Computed values

compound & symmetry & case & theory & result & observed \\
\hline
CuGeO3 & P21/c & - & r2SCAN & hull distance 80 meV/atom; cohesive energy (E_coh) 4.58 eV atom⁻¹; crystallographic density D_x 5.99 g/cm3 & CuGeO3 (Pmma): density 5.1 g/cm³ (300 K) \\
InS (indium(II) sulfide) & I4/mmm & (110) face, InS termination above InS, from the bulk band edges & r2SCAN & CBM depth below vacuum 4.4 eV & - \\